Relaxed structures from a DFT study of these cases:
- C on O's site with added H near the interface of amorphous Al2O3 on amorphous InGaZn4O7
- C on O's site near the interface of amorphous Al2O3 on amorphous InGaZn4O7

They can include metastable forms and reference structures, such as a clean host or a free molecule. Learned potentials proposed many of the starting structures, and made any amorphous part.

A periodic cell (Al52CGa11In11O154Zn44, charge -1, net moment 1 μB), relaxed in r2SCAN:
273
Lattice="11 0 0 0 11 0 0 0 25.5228" pbc="T T T"
Al 3.609 1.356 0.055
Zn 3.548 4.396 0.056
Zn 0.541 1.328 0.215
O 5.5 3.885 0.18
O 8.551 7.753 0.18
Al 10.671 4.577 0.359
Zn 2.231 6.976 0.395
Zn 5.073 8.636 0.389
Ga 6.637 0.502 0.519
Zn 10.504 7.906 0.462
O 6.995 9.732 0.585
In 7.551 5.813 0.68
O 3.194 8.846 0.801
Zn 8.609 2.302 1.446
O 5.991 7.198 1.435
O 2.975 5.601 1.45
O 3.937 1.876 1.712
O 10.413 1.553 1.843
O 6.86 1.365 2.127
O 7.747 3.978 2.078
O 10.839 4.468 2.147
O 0.854 7.602 2.103
In 7.735 8.448 2.125
In 5.684 3.194 2.286
Zn 4.446 6.517 2.396
Zn 1.334 5.701 2.595
O 8.665 6.589 2.564
Zn 2.348 8.899 2.646
Zn 10.727 10.887 2.808
O 9.53 9.364 2.938
O 1.665 10.68 3.013
Ga 3.033 0.95 3.059
Zn 0.322 2.772 3.175
O 4.857 4.877 3.332
Zn 10.469 7.691 3.56
O 3.778 7.906 3.629
O 6.934 9.586 3.644
In 8.931 4.816 3.654
O 2.149 2.434 3.807
O 4.392 10.978 3.812
Zn 6.295 0.62 3.853
O 5.477 2.512 4.385
O 1.941 5.46 4.45
Zn 5.253 8.949 4.446
Ga 8.632 10.022 4.588
O 10.189 3.354 4.712
In 3.413 3.84 4.685
O 10.269 0.162 4.787
Zn 5.727 5.75 4.846
O 0.9 8.357 4.866
O 9.95 6.279 5.034
Zn 2.586 7.299 5.086
O 7.659 0.443 5.344
O 7.553 5.017 5.287
Zn 0.966 10.295 5.298
O 6.345 7.389 5.563
Zn 4.298 0.533 5.689
O 8.925 8.62 5.737
In 0.372 4.816 5.758
Zn 9.436 1.585 5.906
Ga 8.114 6.864 5.926
O 4.643 4.659 6.101
O 2.445 0.245 6.154
In 6.452 3.231 6.185
O 5.062 9.769 6.197
O 1.853 3.587 6.642
In 10.715 7.927 6.641
O 3.272 7.732 6.826
Zn 6.647 10.813 6.914
O 5.394 1.463 7.024
Zn 1.557 1.657 7.016
O 8.203 2.459 7.138
Zn 5.388 8.179 7.256
O 0.589 6.152 7.433
O 0.767 9.529 7.39
Zn 2.849 9.605 7.385
O 10.732 1.506 7.558
O 8.789 6.938 7.726
Zn 4.697 5.12 7.983
O 6.261 4.037 8.199
Zn 2.363 6.792 8.212
O 6.766 9.59 8.398
Zn 9.726 2.869 8.533
Ga 1.989 3.837 8.512
O 5.615 6.759 8.515
Zn 4.257 1.188 8.578
Zn 0.076 10.865 8.604
Zn 7.016 2.364 8.81
O 2.578 2.118 8.861
Zn 7.301 5.604 8.904
O 3.86 10.299 8.898
Zn 10.248 5.723 8.956
O 3.123 5.131 9.109
In 8.353 8.527 9.228
O 8.813 4.459 9.329
O 0.415 4.005 9.412
O 9.569 10.152 9.652
O 2.331 7.75 9.822
O 5.719 1.358 9.915
O 8.596 2.022 10.051
Zn 5.72 10.245 10.066
O 10.413 7.159 10.244
O 1.183 10.978 10.214
O 7.526 7.044 10.415
Zn 5.521 7.313 10.361
In 2.854 9.609 10.669
Ga 8.607 0.362 10.816
In 2.16 1.702 10.968
Ga 1.064 7.265 11.037
Ga 8.44 3.652 11.122
O 6.614 3.893 11.229
Zn 3.458 5.093 11.192
O 4.782 8.872 11.234
O 7.295 10.2 11.238
Ga 5.46 2.431 11.408
Zn 0.412 4.401 11.383
Zn 10.822 9.979 11.373
O 3.74 3.171 11.451
O 3.437 0.289 11.812
O 9.609 4.935 11.834
O 4.899 6.183 11.85
Zn 8.949 6.921 11.767
O 1.699 5.778 12.02
O 1.199 8.806 12.031
O 9.817 0.39 12.186
O 0.746 2.667 12.152
O 9.392 8.628 12.643
O 8.494 2.574 12.82
Zn 6.305 5.229 12.758
O 5.762 1.376 12.965
Zn 4.729 7.839 12.964
Zn 7.739 9.576 13.021
Ga 10.219 1.969 13.121
Al 4.183 0.539 13.366
O 7.963 6.223 13.581
Zn 0 8.585 13.676
Zn 9.588 5.228 13.801
Zn 4.323 3.419 13.895
O 3.003 7.536 13.867
Al 1.974 6.09 14.019
Ga 7.124 2.411 14.098
O 6.312 8.301 14.113
O 3.313 1.761 14.19
Zn 1.624 2.677 14.159
O 2.68 4.46 14.225
O 0.195 6.67 14.213
C 6.157 4.046 14.315
O 4.216 9.998 14.327
O 0.269 1.238 14.392
O 10.506 3.716 14.397
O 7.233 10.58 14.631
O 1.227 9.611 14.829
Al 2.856 8.926 14.93
Al 7.559 7.292 14.961
Al 5.769 9.753 15.252
Al 0.38 10.997 15.55
O 7.88 1.856 15.782
O 9.028 7.856 15.827
Al 8.137 0.158 15.994
O 1.8 6.027 15.986
Al 0.167 6.723 16.038
O 9.737 10.431 15.98
Al 10.761 3.8 16.11
Al 2.98 4.463 16.138
Al 5.905 4.824 16.084
O 4.346 5.755 16.057
O 4.536 3.292 16.184
O 1.496 3.274 16.256
O 6.89 6.394 16.31
O 5.322 0.178 16.541
O 10.075 5.439 16.584
O 3.169 8.448 16.59
O 6.27 8.886 16.72
O 0.939 0.543 17.045
Al 9.726 8.967 16.976
Al 4.826 1.805 17.073
O 7.378 4.162 17.072
O 0.32 8.19 17.077
O 9.881 2.887 17.26
Al 3.507 6.509 17.444
Al 1.616 2.019 17.525
Al 7.975 2.539 17.501
Al 8.513 5.409 17.547
O 7.724 10.948 17.737
Al 6.419 7.474 17.837
Al 1.911 8.671 17.82
O 3.283 1.546 17.939
O 3.043 4.753 17.946
Al 6.046 10.243 17.97
O 6.157 2.298 18.199
O 5.018 6.578 18.484
O 7.779 6.626 18.634
O 2.414 7.23 18.646
O 9.49 9.419 18.688
O 1.097 2.937 18.943
O 2.185 10.045 18.852
O 8.784 1.888 19.075
Al 10.19 3.082 19.099
O 9.181 4.592 19.108
O 6.006 8.836 19.116
Al 8.92 0.126 19.236
Al 3.301 0.353 19.247
O 5.054 0.114 19.327
Al 2.496 4.185 19.492
Al 5.74 3.087 19.701
O 3.939 3.108 20.111
O 6.448 4.677 20.075
O 1.128 5.305 20.083
Al 5.191 5.921 20.11
Al 10.001 8.492 20.085
Al 8.191 5.62 20.172
O 0.725 8.412 20.191
O 10.666 0.253 20.282
Al 2.015 6.971 20.35
Al 1.169 10.148 20.438
O 9.373 6.97 20.507
Al 5.041 8.639 20.587
O 7.748 10.814 20.573
O 3.563 5.581 20.66
Al 6.085 0.331 20.831
O 2.44 0.423 20.805
O 10.513 3.035 20.95
O 3.311 8.339 21.002
O 5.903 2.053 21.138
O 5.849 7.152 21.22
Al 0.549 4.372 21.43
Al 10.731 1.436 21.676
O 9.502 9.184 21.661
O 5.303 9.987 21.677
Al 4.27 2.624 21.845
O 2.163 3.771 22.057
O 8.345 5.55 22.05
O 1.823 6.646 22.161
Al 9.022 7.296 22.215
Al 8.394 10.49 22.242
O 0.942 10.072 22.387
O 9.226 1.133 22.542
Al 3.269 5.332 22.52
Al 2.343 0.322 22.597
O 3.958 1.15 22.783
O 4.705 4.076 22.824
Al 2.969 8.069 22.771
O 1.056 1.619 22.945
O 6.836 0.316 23.041
O 10.768 4.818 22.977
O 7.623 7.935 23.029
Al 5.964 7.214 23.104
O 4.199 6.821 23.188
O 10.427 7.497 23.305
O 7.538 3.374 23.415
Al 8.939 4.58 23.357
Al 10.608 9.313 23.396
Al 5.068 10.571 23.398
O 3.253 9.848 23.505
Al 7.895 1.657 23.575
Al 0.81 6.358 23.678
Al 1.632 3.263 23.781
O 8.96 9.95 23.913
Al 6.024 4.213 24.014
O 2.263 5.09 24.106
O 5.741 8.865 24.109
O 6.523 5.874 24.23
O 1.93 7.868 24.249
Al 7.691 8.893 24.568
O 3.012 2.741 24.766
Al 2.112 9.574 25.027
O 5.037 0.416 25.102
O 0.383 3.158 25.117
O 9.061 4.729 25.14
O 0.288 9.542 25.112
O 8.02 1.478 25.3
O 0.329 6.146 25.446
O 2.166 0.327 25.508

A periodic cell (Al52CGa11In11O154Zn44, charge +6), relaxed in r2SCAN:
273
Lattice="11 0 0 0 11 0 0 0 25.5228" pbc="T T T"
Al 3.735 1.343 0.074
Zn 3.71 4.411 0.143
O 5.67 3.959 0.203
O 8.622 7.719 0.198
Zn 0.661 1.343 0.254
Al 10.773 4.598 0.433
Zn 2.325 6.957 0.393
Zn 5.155 8.646 0.391
Zn 10.565 7.891 0.521
Ga 6.712 0.466 0.562
O 7.039 9.688 0.606
In 7.599 5.776 0.693
O 3.27 8.821 0.805
Zn 8.677 2.307 1.43
O 6.055 7.182 1.427
O 3.035 5.598 1.492
O 4.031 1.873 1.731
O 10.473 1.557 1.837
O 7.815 3.959 2.1
O 0.901 7.615 2.135
O 6.936 1.337 2.161
O 10.886 4.497 2.222
In 7.762 8.415 2.158
In 5.782 3.173 2.287
Zn 4.517 6.527 2.393
Zn 1.393 5.721 2.614
O 8.731 6.587 2.617
Zn 2.405 8.887 2.63
Zn 10.663 10.879 2.752
Ga 3.077 0.955 3.032
O 9.544 9.33 3.012
O 1.677 10.685 2.99
Zn 0.343 2.776 3.195
O 4.944 4.866 3.306
Zn 10.497 7.65 3.529
O 3.808 7.884 3.644
In 8.95 4.802 3.675
O 6.962 9.544 3.703
Zn 6.323 0.573 3.849
O 2.172 2.401 3.836
O 4.396 10.95 3.826
O 5.45 2.466 4.39
Zn 5.237 8.973 4.435
O 1.953 5.468 4.488
In 3.453 3.866 4.562
O 10.188 3.355 4.747
Ga 8.659 9.986 4.652
O 10.285 0.153 4.795
Zn 5.768 5.77 4.815
O 0.985 8.415 4.877
Zn 1.111 10.383 4.968
O 9.941 6.363 5.109
Zn 2.651 7.279 5.106
O 7.571 5.012 5.33
O 7.653 0.402 5.398
O 6.362 7.386 5.612
Zn 4.264 0.551 5.676
In 0.351 4.854 5.75
Zn 9.38 1.579 5.864
Ga 8.14 6.873 5.937
O 4.622 4.681 6.04
O 8.904 8.667 5.955
In 6.402 3.224 6.123
O 2.386 0.215 6.185
O 4.929 9.731 6.227
In 10.798 8.026 6.565
O 1.72 3.579 6.694
Zn 1.43 1.672 6.872
O 3.299 7.627 6.9
Zn 6.58 10.707 6.872
O 5.388 1.412 7.069
O 8.151 2.477 7.136
Zn 5.343 8.076 7.211
Zn 2.91 9.583 7.312
O 0.457 6.18 7.494
O 10.661 1.412 7.569
O 8.53 6.783 7.85
O 0.926 9.191 7.815
Zn 4.553 5.138 7.891
O 6.065 3.933 8.182
Zn 2.139 6.929 8.238
O 6.602 9.528 8.422
Zn 4.124 1.235 8.52
Zn 9.65 2.81 8.477
Ga 1.842 3.854 8.516
Zn 7.209 5.418 8.499
Zn 0.013 10.739 8.455
O 5.61 6.713 8.635
Zn 6.858 2.198 8.651
O 2.513 2.184 8.943
Zn 10.156 5.726 8.948
O 3.769 10.344 8.93
O 2.997 5.171 9.056
In 8.041 8.32 9.233
O 8.706 4.444 9.275
O 0.308 3.989 9.505
O 9.392 9.946 9.566
O 5.57 1.427 9.939
O 8.529 1.937 10.031
O 2.496 7.659 10.006
Zn 5.545 10.282 9.979
Zn 4.71 7.396 10.138
O 1.045 10.982 10.169
O 10.389 7.02 10.435
Ga 8.468 0.215 10.645
In 2.722 9.72 10.655
In 1.962 1.732 10.909
Ga 8.309 3.602 10.903
Zn 3.317 5.128 11.002
Zn 10.742 9.828 11.046
Ga 1.08 7.221 11.084
O 7.493 7.38 11.084
O 6.548 3.886 11.329
O 4.622 8.95 11.256
O 7.007 10.402 11.271
Ga 5.318 2.505 11.372
Zn 0.216 4.377 11.451
O 3.602 3.268 11.582
O 3.276 0.402 11.836
Zn 6.536 5.779 11.844
O 4.684 6.207 11.797
O 9.371 4.815 11.874
Zn 9.154 6.826 11.995
O 0.472 2.547 12.135
O 1.613 5.715 12.077
O 0.948 8.771 12.063
O 9.611 10.992 12.107
Zn 7.367 9.062 12.531
Ga 10.059 1.541 12.901
O 8.394 2.436 12.938
Zn 4.638 7.883 12.892
O 5.411 1.739 13.174
Al 3.855 0.655 13.451
Zn 3.63 3.454 13.531
O 8.886 8.185 13.541
Zn 8.849 4.341 13.695
O 7.404 5.596 13.697
Zn 10.854 8.64 13.74
Ga 7.124 1.55 13.939
Al 1.884 6.197 13.88
O 3.029 7.554 13.92
O 6.213 8.353 14.065
O 2.83 1.818 14.199
Zn 1.119 2.722 14.168
O 7.139 10.761 14.317
O 2.288 4.54 14.44
O 0.323 6.845 14.368
O 4.133 10.136 14.374
O 10.819 1.258 14.5
O 10.478 3.966 14.454
O 4.885 4.53 14.78
O 1.233 9.709 14.781
Al 2.833 8.97 14.971
Al 6.408 5.522 15.063
Al 7.865 7.919 15.108
Al 5.774 9.843 15.101
Al 0.276 10.976 15.55
C 5.341 3.698 15.724
O 7.787 1.675 15.75
O 9.667 10.254 15.918
O 4.673 2.7 16.044
Al 8.027 10.903 15.974
Al 10.437 3.839 16.139
O 6.694 6.831 16.1
Al 0.186 6.877 16.136
O 6.47 4.067 16.166
Al 2.196 4.536 16.246
O 2.02 6.28 16.208
O 9.319 7.566 16.177
O 7.174 9.263 16.298
O 1.095 3.158 16.4
O 3.313 8.483 16.626
O 5.435 10.988 16.606
O 8.89 3.692 16.971
O 10.622 5.424 16.981
O 0.777 0.489 17.087
O 0.499 8.355 17.141
Al 9.858 8.966 17.108
Al 4.954 1.505 17.406
Al 7.99 2.191 17.501
Al 3.368 6.535 17.495
Al 1.582 1.879 17.606
O 7.824 0.231 17.829
O 3.11 4.662 17.758
Al 6.523 7.226 17.842
Al 9.109 5.224 17.886
Al 2.051 8.765 17.889
O 3.282 1.475 17.959
Al 6.296 10.267 18.034
O 6.306 2.452 18.207
O 5.023 6.398 18.293
O 7.854 6.277 18.473
O 2.45 7.277 18.727
O 9.523 9.469 18.744
O 9.326 1.898 18.754
O 6.035 8.718 18.828
O 2.295 10.1 18.942
O 1.179 2.908 18.98
O 5.21 0.233 19.221
Al 9.195 0.193 19.314
Al 3.404 0.386 19.39
Al 10.447 3.044 19.515
Al 2.616 4.191 19.488
O 9.408 4.5 19.468
Al 5.817 3.136 19.765
O 4.014 3.084 20.046
O 6.529 4.708 20.107
O 1.212 5.223 20.118
Al 5.234 5.915 20.058
Al 10.052 8.527 20.14
O 10.79 0.282 20.323
Al 8.218 5.57 20.319
O 0.778 8.419 20.278
Al 2.058 6.968 20.417
O 9.214 7.076 20.442
Al 5.101 8.646 20.525
Al 1.256 10.159 20.531
O 3.621 5.55 20.569
O 7.908 10.951 20.55
O 2.518 0.455 20.906
Al 6.275 0.43 21.013
O 3.385 8.337 20.994
O 5.949 7.179 21.069
O 5.971 2.132 21.166
O 10.775 2.917 21.218
Al 0.77 4.343 21.58
O 5.383 10.012 21.562
O 9.583 9.215 21.689
Al 10.95 1.268 21.925
Al 4.268 2.681 21.895
O 2.401 3.716 22.118
O 8.518 5.556 22.113
O 1.936 6.584 22.178
Al 9.101 7.317 22.233
Al 8.498 10.494 22.277
O 0.905 10.266 22.442
O 9.346 1.101 22.617
Al 3.409 5.33 22.58
Al 2.47 0.361 22.718
O 4.103 1.151 22.79
O 4.85 4.126 22.795
Al 3.089 8.066 22.786
O 6.906 0.351 22.919
O 7.692 7.974 22.995
O 1.241 1.655 23.145
O 10.925 4.822 23.055
O 4.33 6.831 23.111
Al 6.071 7.231 23.101
O 10.534 7.514 23.275
O 7.669 3.382 23.414
Al 9.088 4.568 23.429
Al 5.141 10.559 23.395
Al 10.666 9.328 23.48
O 3.322 9.847 23.475
Al 7.987 1.665 23.598
Al 0.903 6.372 23.718
Al 1.807 3.293 23.923
Al 6.154 4.231 24.01
O 9.008 9.945 23.955
O 2.411 5.112 24.149
O 5.804 8.883 24.074
O 6.639 5.9 24.196
O 2.029 7.875 24.23
Al 7.766 8.862 24.602
O 3.242 2.769 24.79
O 5.14 0.388 25.095
Al 2.19 9.565 25.06
O 0.575 3.205 25.245
O 9.167 4.703 25.2
O 0.372 9.523 25.157
O 8.058 1.449 25.308
O 2.282 0.328 25.498
O 0.427 6.164 25.474

A periodic cell (Al52CGa11In11O154Zn44, charge +6), relaxed in r2SCAN:
273
Lattice="11 0 0 0 11 0 0 0 25.5228" pbc="T T T"
Al 3.62 1.368 0.067
Zn 3.581 4.378 0.083
O 5.523 3.857 0.18
O 8.577 7.763 0.219
Zn 0.561 1.343 0.272
Al 10.711 4.583 0.445
Zn 2.258 6.973 0.382
Zn 5.096 8.678 0.424
Ga 6.631 0.498 0.534
Zn 10.519 7.882 0.521
O 6.993 9.724 0.606
In 7.565 5.831 0.709
O 3.205 8.839 0.797
Zn 8.605 2.305 1.41
O 2.997 5.607 1.441
O 6.023 7.224 1.459
O 3.943 1.88 1.726
O 10.401 1.558 1.873
O 6.871 1.363 2.132
O 7.75 3.983 2.061
O 0.889 7.596 2.109
O 10.86 4.479 2.229
In 7.738 8.463 2.176
In 5.706 3.188 2.266
Zn 4.463 6.536 2.371
Zn 1.39 5.693 2.593
O 8.708 6.6 2.607
Zn 2.368 8.901 2.621
Zn 10.631 10.887 2.801
O 1.653 10.692 3.011
Ga 3.055 0.954 3.056
O 9.523 9.326 3.076
Zn 0.34 2.745 3.206
O 4.857 4.871 3.282
Zn 10.48 7.64 3.486
In 8.959 4.775 3.603
O 3.812 7.931 3.625
O 6.975 9.604 3.726
Zn 6.324 0.645 3.863
O 2.154 2.392 3.875
O 4.392 10.968 3.863
O 5.463 2.519 4.382
Zn 5.247 9.027 4.411
O 1.954 5.455 4.459
In 3.456 3.834 4.638
O 10.186 3.357 4.745
Zn 5.783 5.737 4.723
Ga 8.648 10.005 4.721
O 10.295 0.144 4.835
O 0.959 8.417 4.824
Zn 2.609 7.275 5.022
Zn 1.109 10.38 4.993
O 9.941 6.39 5.074
O 7.585 4.965 5.239
O 7.691 0.504 5.36
O 6.413 7.352 5.492
Zn 4.269 0.505 5.72
In 0.374 4.822 5.724
Zn 9.408 1.616 5.883
Ga 8.158 6.769 5.864
O 4.668 4.717 6.05
O 8.85 8.725 6.134
O 2.401 0.172 6.212
In 6.432 3.277 6.153
O 5.164 9.753 6.281
In 10.82 7.981 6.52
O 1.801 3.563 6.649
O 3.248 7.685 6.798
Zn 1.464 1.655 6.92
Zn 6.64 10.944 6.906
O 5.33 1.525 7.019
Zn 5.222 7.969 7
O 8.174 2.5 7.177
O 0.542 6.145 7.423
Zn 2.846 9.576 7.377
O 10.674 1.398 7.568
O 8.653 6.675 7.711
O 0.903 9.174 7.777
Zn 4.645 5.177 7.909
O 6.179 4.063 8.242
Zn 2.242 6.882 8.216
Zn 4.147 1.239 8.515
Ga 1.912 3.841 8.489
O 5.618 6.842 8.495
Zn 0.05 10.735 8.461
Zn 9.68 2.779 8.557
In 8.173 8.522 8.618
Zn 6.91 2.324 8.713
O 7.1 10.309 8.687
Zn 7.266 5.598 8.781
Zn 10.193 5.614 8.788
O 2.49 2.127 8.885
O 3.848 10.325 8.9
O 3.069 5.146 9.047
O 0.324 3.899 9.405
O 8.722 4.429 9.42
O 9.544 9.848 9.549
O 5.58 1.475 9.884
O 2.51 7.637 9.945
O 8.539 1.923 10.091
Zn 5.549 10.345 10.066
O 1.082 10.934 10.174
Ga 8.299 0.083 10.306
O 7.584 7.284 10.27
Zn 5.581 7.41 10.337
O 10.631 6.482 10.498
In 2.79 9.631 10.606
In 1.916 1.721 10.867
Ga 8.257 3.58 11.021
Zn 3.567 5.261 10.961
Ga 1.212 7.125 11.079
Zn 10.758 9.859 11.117
O 4.718 8.896 11.209
Zn 0.078 4.501 11.332
Ga 5.314 2.383 11.406
O 3.628 3.262 11.419
O 6.947 10.573 11.399
Zn 8.982 6.839 11.483
O 6.512 3.791 11.566
O 3.297 0.378 11.749
O 5.003 6.203 11.929
O 0.368 2.609 12.041
O 0.976 8.694 11.98
O 9.453 10.945 12.025
O 9.16 4.883 12.059
O 1.849 5.666 12.099
Ga 9.964 1.515 12.759
Zn 6.379 5.263 12.807
Zn 4.859 8.008 12.922
Zn 7.832 9.825 12.851
O 9.07 8.154 13.046
O 5.412 1.558 13.132
O 8.391 2.492 13.103
Zn 3.41 3.385 13.281
Al 3.873 0.606 13.377
Zn 10.998 8.443 13.674
Al 2.219 6.208 13.812
Zn 9.046 4.316 13.885
O 3.195 7.666 13.869
O 2.775 1.774 14.067
Ga 7.015 1.761 14.146
O 6.465 8.463 14.083
Zn 1.049 2.597 14.189
O 10.765 1.17 14.331
O 4.209 10.136 14.319
O 7.565 5.895 14.374
Al 8.05 7.657 14.409
O 3.031 4.752 14.455
O 0.661 6.782 14.465
O 10.731 4.024 14.586
O 1.2 9.703 14.63
O 7.207 10.844 14.596
O 6.18 3.587 14.66
Al 2.835 9.066 14.899
Al 5.754 9.844 15.235
Al 0.285 10.968 15.446
C 5.362 3.909 15.558
O 9.002 7.798 15.847
O 7.896 1.886 15.887
O 4.449 3.108 16.014
O 5.383 5.11 16.043
O 9.681 10.356 15.964
Al 8.159 0.185 16.113
Al 7.123 5.566 16.082
Al 2.878 4.388 16.24
Al 0.679 6.773 16.214
O 1.536 3.266 16.302
Al 10.871 3.944 16.29
O 2.334 6.126 16.368
O 5.402 0.265 16.539
O 3.171 8.774 16.564
O 8.154 4.346 16.718
O 6.179 8.916 16.707
O 0.967 0.527 16.882
O 10.596 5.593 16.973
Al 9.773 8.909 16.954
O 0.437 8.306 17.058
Al 4.902 1.75 17.309
O 10.08 2.899 17.378
Al 1.593 1.948 17.546
Al 8.166 2.667 17.487
O 7.538 6.548 17.567
Al 9.035 5.495 17.8
Al 3.379 6.359 17.82
Al 1.995 8.863 17.828
O 7.703 10.934 17.799
O 3.281 1.566 17.942
O 3.262 4.588 18.014
Al 6.263 7.72 17.975
Al 6.025 10.338 18.017
O 6.251 2.679 18.078
O 5.018 6.58 18.471
O 9.454 9.375 18.633
O 2.377 7.377 18.732
O 1.187 2.871 19.004
O 2.174 10.155 18.951
O 8.792 1.906 19.053
Al 10.302 2.966 19.216
O 5.885 8.942 19.178
Al 8.926 0.125 19.273
O 5.118 0.371 19.276
O 9.196 4.561 19.268
Al 3.297 0.477 19.381
Al 2.572 4.104 19.634
Al 5.807 3.124 19.743
Al 9.875 8.44 20.038
O 4.015 3.034 20.126
O 6.523 4.759 20.092
O 1.138 5.279 20.072
Al 5.207 5.956 20.182
O 8.878 7.008 20.248
O 0.602 8.383 20.238
O 10.618 0.265 20.261
Al 1.901 7.025 20.416
Al 8.2 5.361 20.485
Al 1.107 10.153 20.504
O 3.588 5.538 20.619
O 7.744 10.809 20.568
Al 4.948 8.679 20.69
O 2.371 0.483 20.886
Al 6.149 0.412 20.979
O 10.565 2.998 21.006
O 3.228 8.355 21.043
O 6.013 2.151 21.185
O 5.823 7.211 21.232
Al 0.617 4.341 21.476
O 9.393 9.095 21.593
O 5.199 10.081 21.646
Al 10.765 1.38 21.76
Al 4.301 2.654 21.91
O 2.254 3.752 22.016
O 8.54 5.552 22.176
O 1.819 6.597 22.172
Al 8.967 7.356 22.21
Al 8.407 10.467 22.239
O 0.829 10.157 22.404
O 9.223 1.107 22.54
Al 3.292 5.331 22.557
Al 2.333 0.369 22.671
O 3.989 1.162 22.789
O 4.765 4.127 22.814
Al 2.947 8.074 22.819
O 6.819 0.328 22.956
O 1.061 1.666 23.017
O 10.862 4.727 23.044
O 7.59 7.918 23.076
O 4.187 6.836 23.184
Al 5.936 7.239 23.191
O 10.434 7.482 23.235
O 7.599 3.395 23.424
Al 5.03 10.585 23.423
Al 9.052 4.525 23.491
Al 10.627 9.292 23.489
O 3.2 9.868 23.51
Al 7.892 1.656 23.562
Al 0.81 6.344 23.705
Al 1.633 3.291 23.837
O 8.965 9.92 23.89
Al 6.066 4.218 24.045
O 2.287 5.086 24.109
O 5.705 8.899 24.105
O 1.893 7.878 24.248
O 6.524 5.886 24.263
Al 7.707 8.888 24.61
O 3.056 2.747 24.745
O 5.038 0.414 25.109
Al 2.106 9.588 25.069
O 0.437 3.176 25.213
O 9.099 4.711 25.237
O 0.285 9.53 25.174
O 8.006 1.449 25.279
O 2.171 0.341 25.52
O 0.341 6.145 25.464
